With r2SCAN+D3(BJ), we obtain for monoclinic NbTiSe$_{4}$ (No. 10) (under biaxial strain of +2% in the (001) plane) a lattice constant a of 6.205 Å, a lattice parameter b of 3.573 Å, a cell length c of 6.081 Å, a density of 5.625 g/cc, a mean nearest-neighbor separation of 2.576 Å and a shortest Ti–neighbor distance in the first coordination shell of 2.566 Å.
Calculations on tetragonal Mg$_{5}$S$_{4}$Te (No. 119) (under biaxial strain of -1% in the (001) plane) with r²SCAN yield a lattice constant a of 4.099 Å, a cell length c of 29.14 Å, a density of 2.559 g/cc, a mean nearest-neighbor separation of 2.492 Å, a shortest S–neighbor distance in the first coordination shell of 2.462 Å and a first-shell S bond distance (max.) of 2.474 Å.
With GGA-PBEsol, we obtain for tetragonal Ni$_{4}$Mn$_{3}$Co (No. 123) (remark: not the ground state) a lattice constant a of 2.424 Å, a cell length c of 14.29 Å, a density of 9.069 g/cc, a mean nearest-neighbor separation of 2.424 Å, a shortest Mn–neighbor distance in the first coordination shell of 2.424 Å and a first-shell Mn bond distance (max.) of 2.480 Å.
With HSE06+D3, we obtain for monoclinic CaSrI$_{4}$ (No. 10) (under biaxial strain of +1% in the (100) plane) a lattice constant a of 7.081 Å, a lattice parameter b of 4.695 Å, a cell length c of 8.163 Å, a density of 3.888 g/cc, a mean nearest-neighbor separation of 3.186 Å and a shortest I–neighbor distance in the first coordination shell of 3.162 Å.
When Ti (P6/mmm) is measured, a = 4.625, c = 2.813 Å (ω). When Ti (phase not stated) is measured, the density is 4510 kg/m³ (100 K). Calculations on ω-titanium with r²SCAN yield a lattice constant a of 4.568 Å, a cell length c of 2.824 Å, a density of 4.672 g/cc and a mean nearest-neighbor separation of 2.700 Å.
Calculations on tetragonal CrTa$_{3}$ (No. 123) with r²SCAN yield a lattice constant a of 3.154 Å, a cell length c of 6.598 Å, a density of 15.05 g/cc, a mean nearest-neighbor separation of 2.733 Å, a shortest Cr–neighbor distance in the first coordination shell of 2.689 Å and a first-shell Cr bond distance (max.) of 2.689 Å.
With r²SCAN, we obtain for tetragonal Al$_{3}$NAs$_{2}$ (No. 119) a lattice constant a of 3.726 Å, a cell length c of 15.31 Å, a density of 3.825 g/cc, a mean nearest-neighbor separation of 2.213 Å, a shortest As–neighbor distance in the first coordination shell of 2.388 Å and a first-shell As bond distance (max.) of 2.395 Å.
Calculations on trigonal Pt$_{3}$Ti$_{2}$ZrSi$_{3}$ (No. 156) with r²SCAN yield a lattice constant a of 4.201 Å, a cell length c of 10.34 Å, a density of 8.998 g/cc, a mean nearest-neighbor separation of 2.536 Å, a shortest Zr–neighbor distance in the first coordination shell of 2.615 Å and a first-shell Zr bond distance (max.) of 2.669 Å.